Al₃GaN₄ [P4̄m2] by DFT (PBEsol) => frequency of the lowest Γ-point optical mode (negative values denote imaginary frequencies) 181.5 cm-1, lattice thermal conductivity (κxx + κyy + κzz)/3 at 300 K 115.4 W m⁻¹ K⁻¹, lattice thermal conductivity perpendicular to the c axis at 300 K 139.1 W m⁻¹ K⁻¹, c-axis component of the lattice thermal conductivity tensor at 300 K 68.04 W m⁻¹ K⁻¹, Tr(κL)/3 at 300 K with zero isotopic mass variance 119.6 W m⁻¹ K⁻¹